Q: What does r2SCAN give for tetragonal ordered Hf0.5Zr0.5RhCuIn in P-4m2, tetragonal?
A: The Hf 5d contribution to N(EF) in states per eV per Hf atom is 0.99, the Zr 4d contribution to N(EF) in states per eV per Zr atom is 1.15, the Rh 4d contribution to N(EF) in states per eV per Rh atom is 0.49, the Cu 3d contribution to N(EF) in states per eV per Cu atom is 0.22, the In 5s contribution to N(EF) in states per eV per In atom is 0.026 and the In 5p contribution to N(EF) in states per eV per In atom is 0.42.